crystal	space group	theory	computed direct gap E_g,dir [eV]
PbZrO3	I4/mcm, No. 140	HSE06@PBE	3.338